{"compound": "gaseous BF2(NH2)", "system": "name: aminodifluoroborane", "method": "CCSD(T)//ωB97X-D3(BJ)", "remark": "not checked against measurements", "adiabatic ionization energy [eV]": 10.96}
{"compound": "gaseous CH2BrI", "system": "name: bromoiodomethane", "method": "CCSD(T)//ωB97X-D3(BJ)", "remark": "not checked against measurements", "adiabatic ionization energy (the cation is rearranged) [eV]": 9.52, "adiabatic electron affinity (the anion is in loosely held pieces) [eV]": 1.12, "anion vertical detachment energy (the anion is in loosely held pieces) [eV]": 3.21}
{"compound": "gaseous IrOBr2", "system": "name: dibromooxoiridium", "method": "B2GP-PLYP-D3(BJ)//ωB97X-D3(BJ)", "remark": "not checked against measurements", "adiabatic ionization energy [eV]": 9.04, "vertical electron affinity [eV]": 2.30, "adiabatic electron affinity [eV]": 2.72}
{"compound": "gaseous FeOBr", "system": "name: bromooxoiron", "method": "r2SCAN-D4//ωB97X-D3(BJ)", "remark": "not checked against measurements; the double hybrid and the other functionals disagree", "adiabatic ionization energy [eV]": 9.67}
{"compound": "gaseous CH2CHCH2CH2", "method": "ωB97M-V//ωB97X-D3(BJ)", "remark": "not checked against measurements", "adiabatic ionization energy (the cation is rearranged) [eV]": 6.56}
{"compound": "gaseous Mn(MeCp)(CO)", "system": "name: carbonyl(methylcyclopentadienyl)manganese", "method": "r2SCAN-D4//ωB97X-D3(BJ)", "adiabatic ionization energy [eV]": 6.33}
{"compound": "gaseous CH2SH", "system": "name: sulfanylmethyl radical", "method": "B2GP-PLYP-D3(BJ)//ωB97X-D3(BJ)", "adiabatic ionization energy [eV]": 7.52, "adiabatic electron affinity [eV]": 0.47}
{"compound": "gaseous C4H3O (SMILES [c]1ccoc1)", "method": "ωB97M-V//ωB97X-D3(BJ)", "remark": "not checked against measurements", "adiabatic ionization energy [eV]": 8.87}
{"compound": "gaseous ScBr(NH2)", "system": "name: amidobromoscandium", "method": "ωB97M-V//ωB97X-D3(BJ)", "remark": "not checked against measurements", "adiabatic ionization energy [eV]": 6.39}
{"compound": "gaseous InO2", "system": "name: indium dioxide", "method": "r2SCAN-D4//ωB97X-D3(BJ)", "remark": "not checked against measurements; a ground state's spin is unsure", "adiabatic ionization energy [eV]": 9.69}
{"compound": "gaseous ScHEt", "system": "name: ethylhydridoscandium", "method": "ωB97M-V//ωB97X-D3(BJ)", "remark": "not checked against measurements", "adiabatic ionization energy [eV]": 5.86}
{"compound": "gaseous NHiPr", "system": "name: isopropylaminyl radical", "method": "ωB97M-V//ωB97X-D3(BJ)", "remark": "not checked against measurements", "adiabatic ionization energy (the cation is rearranged) [eV]": 4.77, "vertical electron affinity [eV]": 0.54, "anion vertical detachment energy [eV]": 0.74}
{"compound": "gaseous WH3", "system": "name: tungsten trihydride", "method": "PBE0-D3(BJ)//ωB97X-D3(BJ)", "remark": "not checked against measurements; a ground state's spin is unsure", "adiabatic ionization energy (the cation is rearranged) [eV]": 8.57}
{"compound": "gaseous CBr3I", "system": "name: tribromoiodomethane", "method": "CCSD(T)//ωB97X-D3(BJ)", "remark": "not checked against measurements; the ion is at best metastable", "adiabatic ionization energy (the cation is rearranged) [eV]": 9.54}
{"compound": "gaseous Ni(CO)3(CNMe)", "system": "name: tricarbonyl(methyl isocyanide)nickel", "method": "ωB97M-V//ωB97X-D3(BJ)", "remark": "not checked against measurements; far from the other functionals; the double hybrid and the other functionals disagree", "adiabatic ionization energy [eV]": 6.82}
{"compound": "gaseous SiCl2(dmp)", "system": "name: dichloro(3-dimethylaminopropyl)silicon", "method": "ωB97M-V//ωB97X-D3(BJ)", "remark": "not checked against measurements", "adiabatic ionization energy [eV]": 4.45}
{"compound": "gaseous RuS2", "system": "name: ruthenium disulfide", "method": "r2SCAN-D4//ωB97X-D3(BJ)", "remark": "not checked against measurements; a ground state's spin is unsure", "adiabatic ionization energy (the cation is rearranged) [eV]": 8.24, "vertical electron affinity [eV]": 2.36, "adiabatic electron affinity [eV]": 2.57, "anion vertical detachment energy [eV]": 2.70}
{"compound": "gaseous Ir(allyl)2", "system": "name: bis(allyl)iridium", "method": "ωB97M-V//ωB97X-D3(BJ)", "remark": "not checked against measurements", "adiabatic ionization energy [eV]": 6.71, "vertical electron affinity [eV]": 1.04, "adiabatic electron affinity [eV]": 1.29, "anion vertical detachment energy [eV]": 1.39}
{"compound": "gaseous SiHFBr", "system": "name: bromofluorosilyl radical", "method": "B2GP-PLYP-D3(BJ)//ωB97X-D3(BJ)", "adiabatic ionization energy [eV]": 7.88}